First-principles data

Crystal; Space group; System; Functional; Lowest q = 0 optical phonon frequency ν_opt (minus sign if imaginary) [cm⁻¹]
CaPbTeO6; P312; -; MACE-MPA-0 (machine-learned potential); 80.97
Cs2BaCd2S4; C2/m; -; SevenNet-0 (machine-learned potential); 34.37
FeSn4; P4/mcc; -; N12; 58.19
C5H10CdN4O4S2; P212121; external pressure of 4 GPa; r²SCAN+D3(BJ); 39.91
CsK2F3; P-3m1; -; PET-MAD-S 1.6+D3(BJ) (machine-learned potential); 62.41
LaY3Ag2; P4/mmm; -; SevenNet-l3i5 (machine-learned potential); 42.67
AuNbN2; R-3m; -; PBEsol; 64.46
Pt2PbGa2; P63/mmc; -; PBEsol; 43.60